Ca<sub>2</sub>Mg<sub>2</sub>GeSi [P-6m2, no. 187]
functional: DFT (r2SCAN)
states at the Fermi level: 0.10 per eV per atom

Nb-Au-Al compound Nb<sub>6</sub>AuAl [Pm-3, no. 200]
functional: DFT (r2SCAN)
states at the Fermi level: 1.35 per eV per atom